First-principles data

Crystal	Space group	Functional	Shear modulus [GPa]	Young's modulus [GPa]
orthorhombic MnFe2Ge3	Cmmm	r²SCAN	73	178
tetragonal PrHgSn2	P4/mmm	r2SCAN+rVV10	23	62
tetragonal Mn4N3	P4/mmm	r²SCAN	95	236
Sc2GaTe	R-3m	r2SCAN+rVV10	34	89